Calculations on InTaO3 in R-3 (element: O) with HSE06, with a core hole yield a range of the O 1s binding energies over the sites in HSE06 of 0.00 eV.

With HSE06, with a core hole, we obtain for InWO4 in Pnma (element: O) a range of the O 1s binding energies over the sites in HSE06 of 0.40 eV.